Simulation summary

compound & space group & functional & remark & E_mix (ref. NaF and NaBr, both Fm-3m) [meV/atom] \\
\hline
Na4BrF3 & Pm-3m & DFT (r2SCAN) & doubtful: the cell and its end members may not have kept one structure & 226.0 \\